DFT results

crystal & functional & remark & thermochemical threshold E$_{th}$(0 K) [eV] \\
\hline
gas-phase ion-pair formation e⁻ + Al(OMe) → Al⁺ + OCH3⁻ + e⁻ & CCSD(T)//ωB97X-D3(BJ) & not checked against measurements & 9.51 \\
gas-phase electron-impact dissociative ionization CuF(OH) + e⁻ → OH⁺ + CuF + 2e⁻ & r2SCAN-D4//ωB97X-D3(BJ) & not checked against measurements; the double hybrid and the other functionals disagree & 16.31 \\
e + MnOCl$_2$ → O + MnCl$_2$+ + 2e (dissociative ionization, gas phase) & CCSD(T)//ωB97X-D3(BJ) & not checked against measurements; some of this molecule's thresholds have a large triples correction; spin-contaminated & 13.25 \\
gas-phase ion-pair formation e⁻ + SiH3(OtBu) → SiH2(OtBu)⁺ + H⁻ + e⁻ & PBE0-D3(BJ)//ωB97X-D3(BJ) & not checked against measurements & 9.86 \\